With DFT-r2SCAN, we obtain for neutral antisite zinc on the titanium sublattice (site 1 of 2) in Ti2Ir2Co2ZnAl (P-4m2, no. 115) (32-site supercell, all Δμ = 0 relative to the elemental phases) a defect formation energy of 1.96 eV.
With r2SCAN+SOC, we obtain for a neutral Nb-on-Ta antisite in TaNb3C2 (Pmn21) (24-atom cell, from the pure elements) a defect formation energy of 0.19 eV.
Calculations on neutral antisite gold on the copper sublattice (next to 1 Au and 11 Cu) in AuCu4 (Immm, no. 71) (supercell of 35 atoms, under copper-rich conditions) with DFT-PBEsol yield a defect formation energy of -0.06 eV.
Calculations on a neutral As vacancy (site 1 of 2) in AsTe2 (P21) (36-atom cell, As-rich) with HSE06+D3(BJ) (remark: doubtful: it includes the strain energy of another functional's geometry) yield a defect formation energy of 1.62 eV.
Calculations on the neutral sulfur self-interstitial in PbCd5S6 (Pm, no. 6) (24-site supercell, all Δμ = 0 relative to the elemental phases) with DFT (LDA) (remark: doubtful: it includes the strain energy of another functional's geometry) yield a defect formation energy of 1.45 eV.
With DFT-PBEsol, we obtain for a neutral N vacancy (next to 3 In and 3 Y) in YSc3In2N6 (P-3m1) (36-atom cell, from the pure elements) a defect formation energy of 2.46 eV.
With DFT-HSE06, we obtain for the neutral lanthanum self-interstitial in CaLa2CSn (P4/mmm, no. 123) (30-site supercell, all Δμ = 0 relative to the elemental phases) (remark: doubtful: it includes the strain energy of another functional's geometry) a defect formation energy of 4.06 eV.
With rVV10, we obtain for the neutral arsenic self-interstitial in Al5As3Se3 (Pm, no. 6) (33-site supercell, all Δμ = 0 relative to the elemental phases) (remark: doubtful: it includes the strain energy of another functional's geometry) a defect formation energy of 2.26 eV.
Calculations on a neutral zinc monovacancy (site 1 of 4) in MgZn7O8 (C2, no. 5) (32-site supercell, all Δμ = 0 relative to the elemental phases) with DFT-HSE06 (remark: doubtful: it includes the strain energy of another functional's geometry) yield a defect formation energy of 7.19 eV.
Calculations on neutral antisite lanthanum on the yttrium sublattice in La2YLuO6 (P21/c, no. 14) (40-site supercell, all Δμ = 0 relative to the elemental phases) with DFT-r2SCAN yield a defect formation energy of 1.30 eV.
Calculations on a neutral palladium monovacancy (next to 7 Ag, 1 Mg and 4 Pd) in MgPd6Ag5 (C2/m, no. 12) (36-site supercell, all Δμ = 0 relative to the elemental phases) with rev-vdW-DF2 (remark: doubtful: it includes the strain energy of another functional's geometry) yield a defect formation energy of 1.09 eV.
Calculations on a neutral Zn vacancy in HfRhPtZn (I-4m2) (32-atom cell, from the pure elements) with MS-B86bl (remark: doubtful: it includes the strain energy of another functional's geometry) yield a defect formation energy of 2.02 eV.
Calculations on a neutral cobalt monovacancy in Hf3Co4Si4 (Immm, no. 71) (33-site supercell, all Δμ = 0 relative to the elemental phases) with optPBE-vdW (remark: doubtful: it includes the strain energy of another functional's geometry) yield a defect formation energy of 1.75 eV.
With PET-MAD-S 1.6 (machine-learned potential), we obtain for a neutral beryllium monovacancy (10-fold site) in Be17Ta2 (R-3m, no. 166) (supercell of 38 atoms, under tantalum-rich conditions) a defect formation energy of 1.25 eV.
With DFT-PBEsol, we obtain for a neutral tungsten monovacancy (next to 8 W) in TaW5Mo2 (I4/mmm, no. 139) (32-site supercell, all Δμ = 0 relative to the elemental phases) a defect formation energy of 4.24 eV.
Calculations on a neutral nitrogen monovacancy (4-fold site) in Al3NP2 (P3m1, no. 156) (36-site supercell, all Δμ = 0 relative to the elemental phases) with rSCAN yield a defect formation energy of 3.60 eV.
Calculations on a neutral F vacancy (next to 2 V) in Rb2VF4 (I4/mmm) (28-atom cell, from the pure elements) with DFT (LDA) (remark: doubtful: it includes the strain energy of another functional's geometry) yield a defect formation energy of 6.98 eV.
With PBEsol+D3, we obtain for a neutral sulfur monovacancy (site 5 of 5) in Cd2Zn6S5Se3 (P3m1, no. 156) (48-site supercell, all Δμ = 0 relative to the elemental phases) (remark: doubtful: it includes the strain energy of another functional's geometry) a defect formation energy of 4.43 eV.
With r2SCAN+rVV10, we obtain for a neutral nickel monovacancy (4-fold site) in SrNi2Sb2 (P4/nmm, no. 129) (30-site supercell, all Δμ = 0 relative to the elemental phases) (remark: doubtful: it includes the strain energy of another functional's geometry) a defect formation energy of 0.20 eV.
With DFT-PBEsol, we obtain for neutral antisite silicon on the manganese sublattice in MnAlSi (Pnma, no. 62) (24-site supercell, all Δμ = 0 relative to the elemental phases) a defect formation energy of 4.29 eV.
Calculations on a neutral oxygen interstitial in CsRbHgF6 (P3m1, no. 156) (27-site supercell, all Δμ = 0 relative to the elemental phases) with r2SCAN+D4 yield a defect formation energy of 1.55 eV.
With DFT-PBEsol, we obtain for a neutral Ga vacancy (site 2 of 3) in Ga5Al3Sb8 (Amm2) (32-atom cell, from the pure elements) (remark: doubtful) a defect formation energy of 2.11 eV.
With r2SCAN+D3(BJ), we obtain for a neutral cesium monovacancy (16-fold site) in Cs4Cu2SbBi (Amm2, no. 38) (32-site supercell, all Δμ = 0 relative to the elemental phases) a defect formation energy of 1.57 eV.
Calculations on a neutral chromium monovacancy (site 2 of 2) in MgFeCr4O8 (Imm2, no. 44) (28-site supercell, all Δμ = 0 relative to the elemental phases) with DFT-HSE06 (remark: doubtful: it includes the strain energy of another functional's geometry) yield a defect formation energy of 6.04 eV.